Simulation summary

* potassium nickel thallium sulfide KNi5TlS2 in P4/mmm, #123: PBE computed E_gap 0.0 eV